DFT results

UNi4In in F-43m | r²SCAN | net μ_spin (SOC) 0.53 μB per formula unit